DFT results

- rock-salt barium polonide: hybrid DFT (HSE06) mean electron mass 0.35 electron masses
- Sr4CaO5 (I4/m): DFT (PBEsol) energy of formation -2.8 eV per atom
- La2ZnCdSi2 (C2): TM density of states within about 0.4 eV of the Fermi level 0.638 states/eV per atom
- NbCo5 (Cmmm), (100) surface, 7.1 Å film: hybrid DFT (HSE06) density of states within about 0.2 eV of the Fermi level 0.327 states/eV per atom, spin polarisation near the Fermi level 33.43 %, largest spin moment on one atom 2.205 μB